{"compound": "AgFePt2O6", "space_group": "C2/m", "method": "r2SCAN+U", "formation energy [eV/atom]": -0.83}
{"compound": "Mg3InN3", "space_group": "P2/m, #10", "method": "r2SCAN meta-GGA", "formation energy [eV/atom]": -0.64}
{"compound": "BaSrTh2V4O12", "space_group": "Pm, #6", "method": "r2SCAN meta-GGA", "formation energy [eV/atom]": -3.21}
{"compound": "La8GeSb5", "space_group": "I-4, #82", "method": "r2SCAN+rVV10", "formation energy [eV/atom]": -1.27}